Within transition-state theory on RPBE//r2SCAN+rVV10, the reaction SiH2Cl2(g) → SiHCl2* + H* (dissociative adsorption) at two bonded surface atoms (bare Ge and bare Ge) on otherwise H-covered Si(110) (1.25 nm² cell) (remark: r2SCAN+rVV10 missed its lab check on barriers) is found to have a log10 of the rate of crossing the barrier in s⁻¹ (from the gas at 1 Torr, per free site, 400 °C) of -7.2, a log10 of the rate of crossing the barrier in s⁻¹ (from the gas at 1 Torr, per free site, 600 °C) of -5.2, a log10 of the rate of crossing the barrier in s⁻¹ (from the gas at 1 Torr, per free site, 800 °C) of -4.0 and a log10 of the rate of crossing the barrier in s⁻¹ (from the gas at 1 Torr, per free site, 1000 °C) of -3.1. The etch step (*Si)3Si• + SF4(g) → (*Si)3SiF + SF3(g) (the dangling bond taking F from SF4) on slab of Si(111) whose top-layer atoms are each capped with one H (1.15 nm² cell) was studied in transition-state theory on rev-vdW-DF2//r2SCAN+rVV10 (remark: r2SCAN+rVV10 missed its lab check on barriers; semilocal DFT tends to lower or remove radicals' barriers), where its log10 of the rate of crossing the barrier in s⁻¹ (from the gas at 1 Torr, per free site, 250 °C) equals 3.7, its log10 of the rate of crossing the barrier in s⁻¹ (from the gas at 1 Torr, per free site, 600 °C) equals 3.1, its log10 of the rate constant of crossing the barrier in s⁻¹ (from the adsorbed state, 25 °C) equals 8.0, its log10 of the rate constant of crossing the barrier in s⁻¹ (from the adsorbed state, 250 °C) equals 10.2 and its log10 of the rate constant of crossing the barrier in s⁻¹ (from the adsorbed state, 600 °C) equals 11.4. The reaction O-SiMe3* + O3 → O-SiMe2(CH2-OOOH)* (oxidant's insertion; following O-H* + SiMe3(NMe2) → O-SiMe3* + HNMe2; the grafted Si is bonded to one O of the surface) on SiO2(101) surface (α-cristobalite) bearing 4.9 OH/nm² as single silanols (1.63 nm² cell) was studied in transition-state theory on RPBE//r2SCAN+rVV10 (remark: not checked against measurements; a spin crossing wasn't calculated; one determinant describes ozone poorly), where its log10 of the rate of crossing the barrier in s⁻¹ (from the gas at 1 Torr, per free site, 100 °C) equals -9.0, its log10 of the rate of crossing the barrier in s⁻¹ (from the gas at 1 Torr, per free site, 200 °C) equals -6.6, its log10 of the rate of crossing the barrier in s⁻¹ (from the gas at 1 Torr, per free site, 300 °C) equals -4.9 and its log10 of the rate of crossing the barrier in s⁻¹ (from the gas at 1 Torr, per free site, 400 °C) equals -3.8. The etch step CH3F(g) → CH3 (on 1 O) + F (on 1 Ti) (CH3F breaking its C-F bond) on clean rutile TiO2(110) surface (1.15 nm² cell) was studied in transition-state theory on rev-vdW-DF2//r2SCAN+rVV10 (remark: not checked against measurements; sensitive to the slab's thickness), where its log10 of the rate of crossing the barrier in s⁻¹ (from the gas at 1 Torr, per free site, 25 °C) equals -17.9, its log10 of the rate of crossing the barrier in s⁻¹ (from the gas at 1 Torr, per free site, 250 °C) equals -9.6, its log10 of the rate of crossing the barrier in s⁻¹ (from the gas at 1 Torr, per free site, 600 °C) equals -4.9, its log10 of the rate constant of crossing the barrier in s⁻¹ (from the adsorbed state, 25 °C) equals -16.8, its log10 of the rate constant of crossing the barrier in s⁻¹ (from the adsorbed state, 250 °C) equals -4.5 and its log10 of the rate constant of crossing the barrier in s⁻¹ (from the adsorbed state, 600 °C) equals 2.1. The reaction O-H* + GaMe3 → O-GaMe2* + CH4 (first ligand exchange) on Ge(100)-(2×1), with one OH and one H on each dimer, and every OH on the same side of the row (1.28 nm² cell) was studied in transition-state theory on r2SCAN+rVV10 (remark: this method missed its lab check on barriers), where its log10 of the rate of crossing the barrier in s⁻¹ (from the gas at 1 Torr, per free site, 200 °C) equals 0.8, its log10 of the rate of crossing the barrier in s⁻¹ (from the gas at 1 Torr, per free site, 300 °C) equals 0.7, its log10 of the rate of crossing the barrier in s⁻¹ (from the gas at 1 Torr, per free site, 400 °C) equals 0.6, its log10 of the rate constant of crossing the barrier in s⁻¹ (from the adsorbed state, 100 °C) equals 0.7, its log10 of the rate constant of crossing the barrier in s⁻¹ (from the adsorbed state, 200 °C) equals 3.2 and its log10 of the rate constant of crossing the barrier in s⁻¹ (from the adsorbed state, 300 °C) equals 4.9. Within transition-state theory on HSE06-D3(BJ)//r2SCAN+rVV10, the ligand transfer F* + HCl → Cl* + HF, which hands Cl to a top Li atom (originally bonded to 5 F) on LiF surface with (100) orientation (1.18 nm² cell) (remark: r2SCAN+rVV10 missed its lab check on barriers; a lower path may exist) is found to have a log10 of the rate of crossing the barrier in s⁻¹ (from the gas at 1 Torr, per free site, 150 °C) of -2.5, a log10 of the rate of crossing the barrier in s⁻¹ (from the gas at 1 Torr, per free site, 250 °C) of -1.5, a log10 of the rate of crossing the barrier in s⁻¹ (from the gas at 1 Torr, per free site, 350 °C) of -0.8, a log10 of the rate constant of crossing the barrier in s⁻¹ (from the adsorbed state, 150 °C) of 3.0, a log10 of the rate constant of crossing the barrier in s⁻¹ (from the adsorbed state, 250 °C) of 4.7 and a log10 of the rate constant of crossing the barrier in s⁻¹ (from the adsorbed state, 350 °C) of 5.9. Within transition-state theory on RPBE//r2SCAN+rVV10, the reaction N-GaMe2* + NH3 → N-GaMe(NH2)* + CH4 (co-reactant's ligand exchange; following N-H* + GaMe3 → N-GaMe2* + CH4; the grafted Ga is bonded to one N and one NH2 of the surface) on β-Si3N4(0001) with 6.0 NH2 and 6.0 NH per nm² (1.50 nm² cell) (remark: r2SCAN+rVV10 missed its lab check on barriers) is found to have a log10 of the rate of crossing the barrier in s⁻¹ (from the gas at 1 Torr, per free site, 100 °C) of -14.0, a log10 of the rate of crossing the barrier in s⁻¹ (from the gas at 1 Torr, per free site, 200 °C) of -10.1, a log10 of the rate of crossing the barrier in s⁻¹ (from the gas at 1 Torr, per free site, 300 °C) of -7.6 and a log10 of the rate of crossing the barrier in s⁻¹ (from the gas at 1 Torr, per free site, 400 °C) of -5.8. The reaction Al(CH3)3(g) + H* → Al(CH3)2* + CH4(g) (exchange with a surface group; the molecule's C atom bonds to the surface group's H atom, and the rest of the molecule stays on the surface) at a surface N adatom on H-covered AlN(0001)-(2×2) surface with N adatoms (1.00 nm² cell) was studied in transition-state theory on ωB97M-V//r2SCAN+rVV10 (remark: not checked against measurements), where its log10 of the rate of crossing the barrier in s⁻¹ (from the gas at 1 Torr, per free site, 1100 °C) equals 0.6, its log10 of the rate of crossing the barrier in s⁻¹ (from the gas at 1 Torr, per free site, 1350 °C) equals 0.5, its log10 of the rate of crossing the barrier in s⁻¹ (from the gas at 1 Torr, per free site, 1600 °C) equals 0.5, its log10 of the rate constant of crossing the barrier in s⁻¹ (from an intermediate, 1100 °C) equals 7.0, its log10 of the rate constant of crossing the barrier in s⁻¹ (from an intermediate, 1350 °C) equals 7.9 and its log10 of the rate constant of crossing the barrier in s⁻¹ (from an intermediate, 1600 °C) equals 8.6. Within transition-state theory on RPBE//r2SCAN+rVV10, the reaction O-ZnEt* + H2O → O-Zn(OH)* + C2H6 (co-reactant's ligand exchange; following O-H* + ZnEt2 → O-ZnEt* + C2H6; the grafted Zn is bonded to one O and two OH of the surface) on hydroxylated β-Ga2O3(010) surface (5.8 terminal OH nm⁻², 5.8 bridging OH nm⁻²) (1.37 nm² cell) (remark: r2SCAN+rVV10 missed its lab check on barriers; the barrier may be largely the molecule's release from another site) is found to have a log10 of the rate of crossing the barrier in s⁻¹ (from the gas at 1 Torr, per free site, 100 °C) of -5.5, a log10 of the rate of crossing the barrier in s⁻¹ (from the gas at 1 Torr, per free site, 200 °C) of -4.1, a log10 of the rate of crossing the barrier in s⁻¹ (from the gas at 1 Torr, per free site, 300 °C) of -3.1 and a log10 of the rate of crossing the barrier in s⁻¹ (from the gas at 1 Torr, per free site, 400 °C) of -2.4. Within transition-state theory on RPBE//r2SCAN+rVV10, the reaction SiH4(g) → SiH3* + H* (dissociative adsorption; SiH3 goes to the As atom and H to the Ga atom) at two bonded surface atoms (bare Ga and bare As) on clean GaAs (110) (1.35 nm² cell) (remark: r2SCAN+rVV10 missed its lab check on barriers; a lower path may exist) is found to have a log10 of the rate of crossing the barrier in s⁻¹ (from the gas at 1 Torr, per free site, 400 °C) of -7.0, a log10 of the rate of crossing the barrier in s⁻¹ (from the gas at 1 Torr, per free site, 550 °C) of -5.1 and a log10 of the rate of crossing the barrier in s⁻¹ (from the gas at 1 Torr, per free site, 700 °C) of -3.7. Within transition-state theory on r2SCAN+rVV10, the reaction SiH4(g) + Cl* → H* + SiH3Cl(g) (exchange with a surface group; the two bonds swap partners) at a surface Si atom on Cl-covered Si0.75Ge0.25(001) 2×1 surface, epitaxially strained by −1.0% to match Si (2.36 nm² cell) (remark: not checked against measurements; one random arrangement of the alloy) is found to have a log10 of the rate of crossing the barrier in s⁻¹ (from the gas at 1 Torr, per free site, 400 °C) of -8.2, a log10 of the rate of crossing the barrier in s⁻¹ (from the gas at 1 Torr, per free site, 600 °C) of -5.6, a log10 of the rate of crossing the barrier in s⁻¹ (from the gas at 1 Torr, per free site, 800 °C) of -3.9 and a log10 of the rate of crossing the barrier in s⁻¹ (from the gas at 1 Torr, per free site, 1000 °C) of -2.7. Within transition-state theory on r2SCAN+rVV10, the etch step *InCl2 + Cl2(g) → *InCl2-Cl + Cl (on 1 As and 1 In) (Cl2 splitting its Cl-Cl bond; once the site has reacted with 2 Cl2) on clean (110) surface of In0.5Ga0.5As (1.46 nm² cell) (remark: not checked against measurements; a barrierless path may exist; a lower path may exist; a surface atom is also pulled from its site; the alloy is an ordered stand-in; the saddle may be that of another motion) is found to have a log10 of the rate of crossing the barrier in s⁻¹ (from the gas at 1 Torr, per free site, 600 °C) of 4.6, a log10 of the rate constant of crossing the barrier in s⁻¹ (from an intermediate, 25 °C) of 7.1, a log10 of the rate constant of crossing the barrier in s⁻¹ (from an intermediate, 250 °C) of 9.2 and a log10 of the rate constant of crossing the barrier in s⁻¹ (from an intermediate, 600 °C) of 10.4. Within transition-state theory on RPBE//r2SCAN+rVV10, the ligand transfer F* + GaCl3 → Cl* + GaFCl2, which hands Cl to a top Zr atom (originally bonded to 5 F and 3 O) on fluorinated m-ZrO2(-111), F areal density 18.0 × 10¹⁴ cm⁻² (1.33 nm² cell) (remark: r2SCAN+rVV10 missed its lab check on barriers; a higher saddle may lie on the way; a lower path may exist; other bonds change too; the barrier may be largely the molecule's release from another site; the products lie above the transition state; the starting site has a lower form; the surface is metastable, as it has a lower form) is found to have a log10 of the rate of crossing the barrier in s⁻¹ (from the gas at 1 Torr, per free site, 150 °C) of -14.5, a log10 of the rate of crossing the barrier in s⁻¹ (from the gas at 1 Torr, per free site, 250 °C) of -11.6 and a log10 of the rate of crossing the barrier in s⁻¹ (from the gas at 1 Torr, per free site, 350 °C) of -9.6. Within transition-state theory on RPBE//r2SCAN+rVV10, the reaction MoF6 → MoF5* + F* (dissociative adsorption) on Rh(111) surface, no adsorbates or surface termination groups (0.99 nm² cell) (remark: r2SCAN+rVV10 missed its lab check on barriers; its electronic state is in doubt; r2SCAN+rVV10's magnetism here may be an artefact) is found to have a log10 of the rate of crossing the barrier in s⁻¹ (from the gas at 1 Torr, per free site, 400 °C) of -8.0. The reaction PH3(g) → PH2* + H* (dissociative adsorption; PH2 goes to the Al atom and H to the As atom) at two bonded surface atoms (bare Al and bare As) on clean AlAs (110) (1.36 nm² cell) was studied in transition-state theory on ωB97M-V//r2SCAN+rVV10 (remark: r2SCAN+rVV10 missed its lab check on barriers), where its log10 of the rate of crossing the barrier in s⁻¹ (from the gas at 1 Torr, per free site, 400 °C) equals -2.9, its log10 of the rate of crossing the barrier in s⁻¹ (from the gas at 1 Torr, per free site, 550 °C) equals -1.9, its log10 of the rate of crossing the barrier in s⁻¹ (from the gas at 1 Torr, per free site, 700 °C) equals -1.1, its log10 of the rate constant of crossing the barrier in s⁻¹ (from the adsorbed state, 400 °C) equals 0.6, its log10 of the rate constant of crossing the barrier in s⁻¹ (from the adsorbed state, 550 °C) equals 2.8 and its log10 of the rate constant of crossing the barrier in s⁻¹ (from the adsorbed state, 700 °C) equals 4.3. The ligand transfer F* + SiCl4 → Cl* + SiFCl3, which hands Cl to a top Ga atom (originally bonded to 5 F) on 5-coordinated surface site of GaF3 (01-12) (2.01 nm² cell) was studied in transition-state theory on rev-vdW-DF2//r2SCAN+rVV10 (remark: r2SCAN+rVV10 missed its lab check on barriers), where its log10 of the rate of crossing the barrier in s⁻¹ (from the gas at 1 Torr, per free site, 150 °C) equals 1.3, its log10 of the rate of crossing the barrier in s⁻¹ (from the gas at 1 Torr, per free site, 250 °C) equals 1.1, its log10 of the rate of crossing the barrier in s⁻¹ (from the gas at 1 Torr, per free site, 350 °C) equals 1.0, its log10 of the rate constant of crossing the barrier in s⁻¹ (from the adsorbed state, 150 °C) equals 7.2, its log10 of the rate constant of crossing the barrier in s⁻¹ (from the adsorbed state, 250 °C) equals 8.1 and its log10 of the rate constant of crossing the barrier in s⁻¹ (from the adsorbed state, 350 °C) equals 8.7. The reaction O-Si(OEt)3* + H2O → O-Si(OH)(OEt)2* + EtOH (co-reactant's ligand exchange; following O-H* + Si(OEt)4 → O-Si(OEt)3* + EtOH; the grafted Si is bonded to one O of the surface) on a-InGaZnO4 surface, OH coverage 6.9 nm⁻² (1.16 nm² cell) was studied in transition-state theory on r2SCAN+rVV10 (remark: this method missed its lab check on barriers; one patch of a glass that a learned potential made; the barrier may be largely the molecule's release from another site), where its log10 of the rate of crossing the barrier in s⁻¹ (from the gas at 1 Torr, per free site, 200 °C) equals -2.9, its log10 of the rate of crossing the barrier in s⁻¹ (from the gas at 1 Torr, per free site, 300 °C) equals -2.3, its log10 of the rate of crossing the barrier in s⁻¹ (from the gas at 1 Torr, per free site, 400 °C) equals -1.8, its log10 of the rate constant of crossing the barrier in s⁻¹ (from the adsorbed state, 100 °C) equals -5.4, its log10 of the rate constant of crossing the barrier in s⁻¹ (from the adsorbed state, 200 °C) equals -1.7 and its log10 of the rate constant of crossing the barrier in s⁻¹ (from the adsorbed state, 300 °C) equals 0.7. Within transition-state theory on r2SCAN+rVV10, the reaction H2(g) + Cl* → H* + HCl(g) (exchange with a surface group; the two bonds swap partners) at a surface Si atom on otherwise H-saturated 4H-SiC(0001) (a neighbouring Si bears H, 0.98 nm² cell) (remark: not checked against measurements) is found to have a log10 of the rate of crossing the barrier in s⁻¹ (from the gas at 1 Torr, per free site, 1100 °C) of -5.4, a log10 of the rate of crossing the barrier in s⁻¹ (from the gas at 1 Torr, per free site, 1350 °C) of -3.8 and a log10 of the rate of crossing the barrier in s⁻¹ (from the gas at 1 Torr, per free site, 1600 °C) of -2.7. The reaction GaCl3(g) + NH2* → NH(GaCl2)* + HCl(g) (exchange with a surface group; the two bonds swap partners) at a surface Ga atom on H/GaN(0001), with the reaction site excluded from the H coverage (H on three top atoms in four, a neighbouring Ga bears H, 1.05 nm² cell) was studied in transition-state theory on ωB97M-V//r2SCAN+rVV10 (remark: not checked against measurements; the products lie above the transition state; the surface rearranged as it relaxed), where its log10 of the rate of crossing the barrier in s⁻¹ (from the gas at 1 Torr, per free site, 900 °C) equals 4.3, its log10 of the rate of crossing the barrier in s⁻¹ (from the gas at 1 Torr, per free site, 1100 °C) equals 4.0, its log10 of the rate constant of crossing the barrier in s⁻¹ (from the adsorbed state, 700 °C) equals 3.7, its log10 of the rate constant of crossing the barrier in s⁻¹ (from the adsorbed state, 900 °C) equals 5.3 and its log10 of the rate constant of crossing the barrier in s⁻¹ (from the adsorbed state, 1100 °C) equals 6.5. Within transition-state theory on RPBE//r2SCAN+rVV10, the etch step CH3F(g) → CH3 (on 2 Cu) + F (on 2 Cu) (CH3F breaking its C-F bond) on Cu(100) at zero adsorbate coverage (1.01 nm² cell) (remark: not checked against measurements) is found to have a log10 of the rate of crossing the barrier in s⁻¹ (from the gas at 1 Torr, per free site, 25 °C) of -20.4, a log10 of the rate of crossing the barrier in s⁻¹ (from the gas at 1 Torr, per free site, 250 °C) of -10.0 and a log10 of the rate of crossing the barrier in s⁻¹ (from the gas at 1 Torr, per free site, 600 °C) of -4.1. Within transition-state theory on rev-vdW-DF2//r2SCAN+rVV10, the etch step CF4(g) → CF3 (on 1 O) + F (on 1 Hf) (CF4 breaking its C-F bond) on m-HfO2(-111), clean surface (1.31 nm² cell) (remark: not checked against measurements) is found to have a log10 of the rate of crossing the barrier in s⁻¹ (from the gas at 1 Torr, per free site, 25 °C) of -25.1, a log10 of the rate of crossing the barrier in s⁻¹ (from the gas at 1 Torr, per free site, 250 °C) of -13.4, a log10 of the rate of crossing the barrier in s⁻¹ (from the gas at 1 Torr, per free site, 600 °C) of -6.9, a log10 of the rate constant of crossing the barrier in s⁻¹ (from the adsorbed state, 25 °C) of -18.2, a log10 of the rate constant of crossing the barrier in s⁻¹ (from the adsorbed state, 250 °C) of -5.1 and a log10 of the rate constant of crossing the barrier in s⁻¹ (from the adsorbed state, 600 °C) of 1.9.